Computed values

formula & symmetry & theory & result \\
\hline
tristrontium aluminate & R-3c, #167 & r²SCAN & bulk modulus B 103 GPa \\
Ti$_{2}$V$_{2}$C$_{3}$ & C2/m, #12 & r2SCAN, harmonic & lowest zone-centre optical mode frequency calculated with r2SCAN (negative if imaginary) 228 cm^-1; highest Γ-point phonon frequency without LO-TO splitting (r2SCAN) 733 cm^-1; ω$_{min}$ at cell-doubling q-points (r2SCAN, negative if imaginary) 125 cm^-1; r²SCAN minimum phonon frequency (negative if imaginary, otherwise set to 0) 0 cm^-1; highest lattice vibrational frequency from the r2SCAN meta-GGA 739 cm^-1; r²SCAN mean phonon frequency 437 cm^-1 \\